PET-OMAD-S (machine-learned potential) gives L12 ZrIr3 (Pm-3m) an enthalpy of formation of -0.74 eV/atom. DFT (LDA) predicts that La4Ga2Sn3Ge3 (lanthanum gallium tin germanide) (C2, monoclinic) (remark: doubtful: it includes the strain energy of another functional's geometry) has an enthalpy of formation of -0.65 eV/atom. SevenNet-0 (machine-learned potential) gives KAuS2 (P4/mbm) an enthalpy of formation of -0.58 eV/atom. vdW-DF-cx predicts that Mo1 S2 Se6 Ti3 (Pmm2, orthorhombic) (remark: doubtful: it includes the strain energy of another functional's geometry) has an enthalpy of formation of -1.04 eV/atom. rVV10 gives Mo3 S4 Se1 Te1 (Cm, monoclinic) an enthalpy of formation of -0.77 eV/atom. DFT (LDA) gives RbScTe2 (rubidium scandium telluride) (P6_3/mmc, hexagonal) an enthalpy of formation of -1.27 eV/atom. DFT (r2SCAN) gives the Nb-Zr compound NbZr3 (Pmm2, orthorhombic) an enthalpy of formation of 0.10 eV/atom. DFT (r2SCAN) gives Sn2HgZn3Te6 (tin mercury zinc telluride) (P3m1, trigonal) an enthalpy of formation of -0.29 eV/atom.